[r2SCAN meta-GGA] BCoTi (#62): bulk modulus = 242 GPa